Simulation summary

1. Hg(BF4)Cl [C2/m]: r²SCAN+rVV10 mean electron mass 0.81 electron masses